First-principles data

Crystal & Symmetry & Method & Remark & Computed energy band gap [eV] \\
\hline
LiHoS2 & P-421m & DFT-HSE06 & 4f levels left out & 3.19 \\